The (001) surface of TaPt3Ni (C2/c) (8.9 Å film) was studied in DFT (PBEsol), where its vacuum work function equals 5.24 eV.